compound & space group & functional & remark & ΔH$_{mix}$ relative to Rb$_{2}$HfCl$_{6}$ (Fm$\bar{3}$m) and K$_{2}$HfCl$_{6}$ (Fm$\bar{3}$m) [meV/atom] \\
\hline
KRbHfCl$_{6}$ & No. 216 & r²SCAN & doubtful: the cell and its end members may not have kept one structure & 0.753 \\